DFT results

crystal, theory, calculated QP gap at the G0W0 level [eV], measured
pyrochlore Ta2Cd2O7, G0W0@r2SCAN, 3.84, band gap 3.35 eV